Computed values

Crystal	Symmetry	Method	Remark	Alloy formation enthalpy from the Cmcm parent compounds BaIrO2 and BaIrS2 [meV/atom]
Ir2Ba2SO3	No. 6	DFT-HSE06	doubtful: it includes the strain energy of another functional's geometry	80.36